Computed values

formula, symmetry, case, method, surface energy [J m⁻²]
ordered Ta0.5Nb0.5C(110) surface, P4/mmm, 6.7 Å thick film, PET-OMat-S (machine-learned potential), 1.20
AlGaO3(10-11) surface, R-3, 4.1 Å thick film, MACE-MPA-0 (machine-learned potential), 1.16